Calculated properties

We ran r2SCAN on TiV2C (Cmcm) (remark: without LO-TO splitting) and found that its top zone-centre optical mode is 541 1/cm.
We ran r2SCAN on Zn4SSe2Te (Amm2) and found that its theoretical density is 5.150 g cm⁻³, its average nearest-neighbor distance ⟨d_NN⟩ is 2.419 angstrom, its a is 4.044 angstrom, its unit-cell parameter b is 8.087 angstrom, its cell parameter along the c axis is 11.42 angstrom and its mean interatomic distance between zinc and its 4 nearest neighbouring atoms is 2.478 angstrom.
When Cs2ZrBrCl5 (Cm) is calculated with PBEsol, the calculated band gap is 3.26 eV.
When B19 TiNi is calculated with LDA, the DOS near E_F (about ±0.2 eV) is 1.052 states/eV per atom and the average band velocity magnitude at E_F is 2.747 10⁵ m/s.